First-principles data

MACE-MPA-0 (machine-learned potential) run on EuGaGe (space group P63/mmc), neutral Eu vacancy (site 1 of 2), 36-atom cell, from the pure elements finished: formation enthalpy = 2.75 eV